Calculated properties

* Mg-W co-doped m-ZrO2 (P21/c), 6.25 cat% Mg and 6.25 cat% W, stress-free, one quasi-random Zr28Mg2W2O64 cell: r2SCAN+rVV10 monoclinic β angle 99.0 degrees, cell volume normalised by the number of cation sites 34.62 Å^3